Computed values

compound & space group & functional & result \\
\hline
Zn15Co2Sc2 & R-3m & DFT (r2SCAN) & field gradient Vzz (Sc) -0.33 ×10²¹ V/m²; field gradient's asymmetry (Sc) 0.05; quadrupole coupling size (Sc) 1.75 MHz; highest NQR line (Sc) 0.375 MHz; field gradient Vzz (Co) 1.27 ×10²¹ V/m²; field gradient's asymmetry (Co) 0.30 \\
Hf2Co2Ir2InAl & P-4m2 & DFT (r2SCAN) & energy of formation -0.71 eV per atom \\